Calculated properties

crystal & case & method & remark & result \\
\hline
CH3CC adsorbed on Si-terminated NbSi2(10-12) & - & r²SCAN+rVV10//rev-vdW-DF2 & the same calculation in rev-vdW-DF2 missed its lab check & formation energy with CH$_4$(g) and H$_2$(g) as reference states 2.93 eV \\
acac adsorbed on Si-terminated CoSi2(111) precovered with 4.0 Si per nm² & 1.49 nm² cell, acac: acetylacetonate & r²SCAN+rVV10//rev-vdW-DF2 & the same calculation in rev-vdW-DF2 missed its lab check on clean surfaces; the surface itself rearranges & E$_{form}$ (ref. CH$_4$(g), H$_2$O(g), H$_2$(g)) 4.64 eV \\
Ni(CO)3 adsorbed on Ni/Si-terminated NiSi(010) (axes b < a < c) & - & optB88-vdW//rev-vdW-DF2 & the same calculation in rev-vdW-DF2 missed its lab check & ΔE$_f$ [Ni(s), CH$_4$(g), H$_2$O(g), H$_2$(g) reference] 4.04 eV \\
CCCHO adsorbate on Cu(111) & - & r²SCAN+rVV10//rev-vdW-DF2 & the same calculation in rev-vdW-DF2 missed its lab check & E$_{form}$ (ref. CH$_4$(g), H$_2$O(g), H$_2$(g)) 6.21 eV \\